* Ga2AlN2Sb (P3m1): PBEsol V/N 15.7 Å³/atom